First-principles data

GGA-PBEsol predicts that tetragonal Ga₂HgHf in P4/mmm has a Debye temperature from elastic constants of 243.4 K.